Q: What does r2SCAN+rVV10 give for S3Sr2Y [No. 12]?
A: The bulk modulus B is 69 GPa.